Task: estimate the AM05 result for a neutral As vacancy in Zr4AlAs in P4/mcc (24-atom cell, from the pure elements) (remark: doubtful: it includes the strain energy of another functional's geometry).
Answer: E_f 3.71 eV